GW (G0W0@r²SCAN) predicts that AsOSbSr4 (space group I4mm) has a theoretical minimum direct band gap of 2.32 eV, a Z(VBM) of 0.77, a Z factor at the conduction band edge of 0.79, a theoretical fundamental gap including spin–orbit effects of 2.12 eV and a theoretical spin-orbit-corrected direct band-gap energy of 2.18 eV.

HSE06 hybrid DFT predicts that Cs2Nd2PaSe6 (space group C2/m) (remark: 4f levels left out) has a theoretical minimum direct band gap of 2.02 eV.

HSE06 hybrid DFT gives Ac2Cs3PmSe6 (space group C2/m) (remark: 4f levels left out) a theoretical minimum direct band gap of 3.19 eV, a theoretical fundamental gap including spin–orbit effects of 2.83 eV and a theoretical spin-orbit-corrected direct band-gap energy of 3.05 eV.

HSE06 hybrid DFT predicts that Sm2SeCl4 (space group C2/c) (remark: 4f levels left out) has a theoretical minimum direct band gap of 4.13 eV.